ZB GaAs, (110) surface, 12.1 Å film / GGA-PBEsol / surface energy 0.69 J m-2; vs experiment: surface energy 0.76 J/m² ((110) face, fracture surface energy)
W3SiGe5 (space group Fmm2), (010) surface, 21.2 Å film / GGA-PBE / surface energy 1.59 J m-2
Fe₃CoNi₂ (space group No. 47), (110) surface, 8.2 Å film / PET-OMat-S (machine-learned potential) / surface energy 2.14 J m-2
ordered W₀.₅Mo₀.₅N (space group No. 194), (11-20) surface, 4.3 Å film / GGA-PBE / surface energy 2.41 J m-2